Formula & Case & Functional & Remark & Result \\
\hline
a free-standing (110) film of 8 cation layers cut from monoclinic (P21/c) Hf0.5Zr0.5O2 & Hf and Zr in alternate planes, with 4 H2O taken up on each face per 38 Å² cell & PBEsol on r²SCAN+rVV10 geometries & not checked against measurements & relative energy (references: bulk monoclinic P21/c and free H2O, 0 K) -209.5 meV per cation; parent bulk phase energy with the monoclinic (P21/c) bulk set to zero 0.1 meV per cation \\
unsupported 6-cation-layer HfO2 (110) slab cleaved from the tetragonal P42/nmc phase & indexed on a 3.6 × 3.6 × 5.2 Å cell, with 3 H2O taken up on each face per 26 Å² cell & r²SCAN+rVV10 & not checked against measurements & relative energy (references: bulk monoclinic P21/c and free H2O, 0 K) -45.6 meV per cation; parent bulk phase energy with the monoclinic (P21/c) bulk set to zero 127.8 meV per cation \\
M-phase (P21/c) ZrO2 (010) film with 6 layers of metal ions and vacuum on both sides & with 1 H2O taken up on each face per 27 Å² cell & LDA on r²SCAN+rVV10 geometries & not checked against measurements & relative energy (references: bulk monoclinic P21/c and free H2O, 0 K) 154.9 meV per cation \\